{"formula": "4H-carborundum", "sg": "P63mc, #186", "case": "Ca_Si, 4H structure, spin-1 center with net charge 0, k site of the Si sublattice, roughly Cs symmetry", "xc": "DD-PBE0 on HSE06 geometries", "remark": "such values missed their lab check; not corrected for spin contamination; D's sign means little", "zero-field splitting D (spin-spin part only) [MHz]": -1588, "size of the zero-field splitting E (spin-spin part only) [MHz]": 487}